Calculated properties

- MgZnO2 [Pmc21], Bi_Zn, ordered alloy: G0W0@r²SCAN + r²SCAN relaxation energies (remark: spin-orbit coupling matters here, and is left out; a charge may not be stable; an unsure finite-size correction; the host's gap may be too narrow; not converged with the cell's size; not checked against measurements) E(3+/2+) - E_VBM 0.38 eV
- reaction SiH3N(CH3)2* → N(CH3)2* + SiH3* on Si-terminated TaSi2(10-12) precovered with 7.9 CH3 per nm², cell cross-section 1.53 nm^2: harmonic transition-state theory on RPBE//rev-vdW-DF2 (remark: the layer has a lower arrangement that the search missed; the saddle has no imaginary mode on a rigid slab; the surface itself rearranges; the layer rearranges into a higher form than its reference, and a lower one may exist; may be too fast, as any rise to the separated fragments isn't counted) log10 of the reactive sticking coefficient at 300 °C, neglecting site blocking by the layer -32.6
- a-InGaO (In:Ga = 1:2), O atom (bonded to 3 In and 1 Ga at 2.09 to 2.40 Å), defect-free, melt-quenched sample 7: r²SCAN with semicore states (remark: such values missed their lab check; a learned potential made the glass) nuclear quadrupole coupling constant C_Q of ¹⁷O 3.71 MHz
- zinc-blende GaAs [F-43m], Be migration by the interstitial mechanism, path: the lowest for long-range travel, charge +2: DFT (r2SCAN) (remark: this method missed its lab check) lowest principal value of the elastic dipole difference, saddle point minus orientation-averaged ground state (positive = expansive) -1.8 eV, intermediate principal value of the saddle-point elastic dipole tensor relative to the orientation-averaged ground state (positive = expansive) -1.8 eV, max. principal value of the migration dipole tensor, transition state minus orientational average of the ground state (> 0 for expansion) 2.7 eV